First-principles data

At the r2SCAN+rVV10 level, gallium-doped tetragonal Hf₀.₅Zr₀.₅O₂ (space group P42/nmc) with Ga on 6.25% of its cation sites and compensating vacancies on 1.56% of its O sites (clamped to the polar phase's (001) plane at -2% biaxial strain, in its own lowest orientation, one quasi-random Hf15Zr15Ga2O63 cell) (remark: the tetragonal cell is distorted, and is tetragonal only on average) shows a volume per cation site of 33.01 Å³ and a mean in-plane stress (positive if tensile) of -3.5 GPa.
According to ωB97M-V/SMD//B3LYP-D4, the aqueous oxidation of the Si-Si bond of SiH3-SiH3 (a cluster model of silicon) by HO2⁻ (3 further explicit waters, etchant at 1 mol/L, an alternative to the lowest path found, multistep oxidation) (remark: this method missed its lab check) has a Gibbs energy barrier at 25 °C (largest rise from the reactants or any minimum reached first) of 56.8 kJ/mol.
According to rev-vdW-DF2, the Si(CH₃)₃(OH)* fragmentation step giving Si(CH₃)₂(OH)* + CH₃* on an Mo(110) slab (remark: this method missed its lab check; the saddle is mainly another motion than the bond's breaking) has an activation barrier from the adsorbed reactant of 0.66 eV and an energy of the transition state relative to the gas-phase reactant of -0.35 eV.
According to TASK, a Si vacancy with added H near the interface of SiO2 on the polar faces of 4H-SiC (3.2 Å into the 4H-SiC from interface 1, the Si face, (0001), of 4H-SiC against SiO2) (remark: one site in one model; one charge is only metastable; the defect moves or rebonds away from this site; the same calculation in HSE06 missed its lab check) has a transition level above valence band of 4H-SiC (+2/+1) of -0.35 eV.